Q: What does PET-OMat-S (machine-learned potential) give for tetragonal MnFeCu2Te4 (#111) (remark: doubtful: it relaxed to a cell whose proportions differ from the given one's by over 8%)?
A: The volume per atom is 25 A^3/atom.

Task: estimate the TM result for monoclinic Y3Sc3C2 (#12) (C2/m chemical order, 50% hetero-pairs) (remark: doubtful: it includes the strain energy of another functional's geometry).
Answer: energy relative to the C2 ordering -0.919 meV per atom

Task: estimate the HSE06+D3(BJ) result for C7H3F2As (P21/m).
Answer: calculated energy gap 3.0 eV

Q: What does r2SCAN give for monoclinic Sr2Zn2As3 (#12) ((001) plane strained biaxially by -3.6%)?
A: The longest Sr–X distance (X = first-shell neighbor) is 3.455 Å and the lattice strain perpendicular to the (001) planes is 2.577 %.

Task: estimate the r2SCAN result for monoclinic CaPb2O5 (#15).
Answer: calculated energy gap 0.8 eV

Q: What does AM05 give for rhombohedral Ti6GaN (#148)?
A: The DOS within ~0.2 eV of EF is 0.983 states/eV per atom.

Q: What does HSE06 give for monoclinic In3CdBi (#11) (remark: doubtful)?
A: The DOS within ~0.2 eV of EF is 0.398 states/eV per atom.

Q: What does PBEsol give for orthorhombic Sr2CdF6 (#64)?
A: The E_f is -3.3 eV per atom.

Q: What does PBEsol give for orthorhombic Rb2PdS2 (#36)?
A: The volume per atom is 26 A^3/atom.

Q: What does RPA@r2SCAN give for rhombohedral NiMoH6 (#166)?
A: The E_f is 0.5 eV per atom.

Q: What does LDA give for monoclinic C5H6O2 (#14) (under 4.5 GPa)?
A: The calculated smallest direct gap is 2.494 eV.

Q: What does PBEsol give for rhombohedral Sc4Co2NiZn (#166)?
A: The volume per atom is 15 A^3/atom.

Task: estimate the LDA result for tetragonal Ga3NAs2 (#119) ((001) plane strained biaxially by +0.8%).
Answer: calculated energy gap 0.0 eV

Task: estimate the MACE-MPA-0 (machine-learned potential) result for hexagonal MgYNi2 (#194).
Answer: E_f -0.3 eV per atom

Task: estimate the r2SCAN result for tetragonal Cd4MnS4Se (#82) (antiferromagnetic order between adjacent (001) planes).
Answer: max. atomic spin moment ms 4.370 μB and total energy relative to the ferromagnetically initialized calculation -0.43 meV per Mn atom

Task: estimate the PBEsol result for monoclinic La2CoAg (#11) (-1.5% strain applied along the [010] axis).
Answer: volume per atom 24 A^3/atom

Task: estimate the rVV10 result for monoclinic C6H8P2O4S (#11).
Answer: volume per atom 13 A^3/atom

Task: estimate the PET-OMat-S (machine-learned potential) result for orthorhombic ordered SnS0.75Te0.25 (#65) (under 8 GPa).
Answer: volume per atom 24 A^3/atom

Task: estimate the DD-PBE0 result for YScC3N6 (Cm).
Answer: calculated energy gap 3.5 eV

Task: estimate the HSE06 result for BaNbS3 (Pm-3m) (+1.5% biaxial strain in the (001) plane).
Answer: calculated energy gap 0.0 eV

Task: estimate the LC-ωPBE result for tetragonal Zr2RuNiBi2 (#122).
Answer: volume per atom 20 A^3/atom

Task: estimate the r2SCAN result for Sn6GeSi5 (P3m1) (+0.75% biaxial strain in the (11-20) plane).
Answer: calculated energy gap 0.0 eV

Q: What does LDA give for RbLiZnTe2 (I-4m2)?
A: The elastic stiffness constant C33 is 47.16 GPa, the elastic stiffness constant C44 is 15.79 GPa, the Poisson's ratio (Voigt–Reuss–Hill average) is 0.266, the aggregate compressional wave velocity VP is 3.268 km s⁻¹, the transverse wave speed cT in a polycrystalline solid is 1.846 km s⁻¹ and the Debye temperature from elastic constants is 204.1 K.

Q: What does LDA give for ZrFe6Ge4Si2 (P6/mmm) (remark: doubtful)?
A: The DOS within ~0.4 eV of EF is 0.954 states/eV per atom and the max. atomic spin moment ms is 1.276 μB.

Task: estimate the r2SCAN result for rhombohedral HgMn2GeO6 (#146) (remark: doubtful).
Answer: harmonic mean of the directional hole effective masses 3.045 m_0

Q: What does r2SCAN give for trigonal Ti2SiCrC4 (#156)?
A: The volume per atom is 12 A^3/atom.

Q: What does PBEsol give for rhombohedral Pb3Cd2Se5 (#166) (remark: without LO-TO splitting)?
A: The ω_max(Γ) is 155 cm^-1.

Task: estimate the PBEsol+DMFT result for FePd2Co5 (I4/mmm) (at 1.5 GPa).
Answer: calculated energy gap 0.0 eV

In experiments on unstrained SnO (P4/nmm), the refractive index is 2.78 (at 589 nm).
Task: estimate the HSE06 result for orthorhombic SnO (#29) (+3% strain applied along the [100] axis).
Answer: photon energy at which the absorption coefficient reaches 10 μm⁻¹ 3.354 eV, reflectance (589 nm) 20.46 %, index of refraction n for 589 nm light 2.652, k at 589 nm 0.000, index of refraction n for 193 nm light 1.562 and k at 193 nm 1.304

Task: estimate the SCAN0 result for tetragonal Ti3Pt4Bi4 (#121).
Answer: calculated energy gap 1.6 eV

Task: estimate the BLYP result for Ti3RuZn2 (P4/mmm) (remark: doubtful: it includes the strain energy of another functional's geometry).
Answer: E_f -0.3 eV per atom

Task: estimate the MS1 result for AgCu6Ge (P-6m2).
Answer: volume per atom 12 A^3/atom